DFT results

Cd2 S1 Se1 (C2/m) was studied in HSE06, where its energy relative to the I41/amd order equals 0.372 meV/atom. Zr3GeP (Cmcm) was studied in HSE06, where its formation energy equals -1.10 eV/atom. Within r2SCAN, Au2 In3 Sb2 (Fmm2) is found to have a density of states within about 0.2 eV of the Fermi level of 0.409 states/eV per atom. Within LDA, YAgAl (P-6m2) (remark: doubtful: it includes the strain energy of another functional's geometry) is found to have a formation energy of -0.47 eV/atom. Within PBEsol, Mo3Ru4Ti (I4/mmm) is found to have a density of states within about 0.2 eV of the Fermi level of 1.071 states/eV per atom. Within MACE-MPA-0 (machine-learned potential), L12 triiron aluminide (Pm3̄m) is found to have a volume of 11.8 Å³/atom. Within LAK, Cr4 Mo2 Ti1 (R3̄m) is found to have a density of states within about 0.2 eV of the Fermi level of 0.493 states/eV per atom. Within LDA+U, Cr1 F6 Pb1 (R3̄m) is found to have a largest spin moment on one atom of 1.968 μB. O2 Pu2 Te1 (P3̄m1) was studied in PBEsol, where its volume equals 19.0 Å³/atom. Cd2 Hg2 S3 Te1 (Cm) was studied in LDA, where its calculated band gap equals 0.00 eV. Within revPBE0, HfZrPt2AlBi (I-4) is found to have a calculated smallest direct gap of 1.857 eV. Within HSE06+D3, Br2 I1 Si1 (C2/m) (at the lattice parameters of GeIBr₂) is found to have a mean electron effective mass of 0.93 m_e.